Calculated properties

ordered In$_{0.5}$Al$_{0.125}$Ga$_{0.375}$S$_{0.75}$Se$_{0.25}$, freestanding sheet | GGA-PBEsol | average electron effective mass 0.24 m₀
In$_3$Ni$_2$ [P$\bar{3}$m1], Y-on-In substitution (Y$_\text{In}$) (6-fold site), 1 of 18 replaced | GGA-PBEsol | mean density of states in a window of roughly ±0.4 eV centred on E$_F$ 0.352 states/eV per atom
MnCa$_2$O$_3$ [Immm] | DFT-LDA | maximum atom-resolved spin moment 4.377 μ_B
YSc2N3 [Cmcm], (100) surface, 17.1 Å film | r2SCAN+D3(BJ) | ionization potential 3.47 eV